At the HSE06 level, Sb substituting for Sn (next to 6 S) in Sn3PtS7Se (Cm) (1 in 6) (remark: doubtful: it includes the strain energy of another functional's geometry) shows a substitution energy of 1.32 eV. According to LDA, a (001) slab of monoclinic Br3CsZn (C2/m, monoclinic) (11.6 Å thick layer) has an ionization potential of 6.01 eV. At the r2SCAN+rVV10 level, a (010) slab of monoclinic Ca2CrNbO6 (P21/c, monoclinic) (5.5 Å thick layer) (remark: not the ground state) shows a conduction band minimum below the vacuum level of 2.64 eV. According to HISS, oxygen-site fluorine (next to 1 Cu and 2 W) in monoclinic CuGaO8W2 (C2/c, monoclinic) (1/32 substitution) (remark: doubtful) has a computed largest energy gap near the Fermi level of 1.613 eV. According to HSE06, Si substituting for As (site 1 of 2) in Al2PAs (C222) (1 in 12) has a computed largest energy gap near the Fermi level of 1.804 eV and a computed electronic gap between occupied and empty levels of 0.000 eV. At the HISS level, a neutral tantalum-site vacancy in tetragonal Al4TaTi (I-4m2, tetragonal) (supercell of 24 atoms) shows a density of electronic states g(E) within roughly 0.4 eV on either side of the Fermi level of 0.310 states/eV per atom. At the vdW-DF-cx level, tetragonal CuNi3 (P4/mmm, tetragonal) shows a magnetic moment per atom of 0.41 μ_B/atom. At the PET-OMat-S (machine-learned potential) level, cobalt-site arsenic in L12 Co3V (1/24 substitution) shows a substitution energy of -0.06 eV.